DFT results

Crystal & Symmetry & Functional & Remark & Excess enthalpy over a mechanical mixture of P$\bar{6}$2m Co$_6$BSi$_2$ and P$\bar{6}$2m Co$_6$BGe$_2$ [meV/atom] \\
\hline
Co$_6$BSiGe & P$\bar{6}$ & r2SCAN & doubtful & 0.911 \\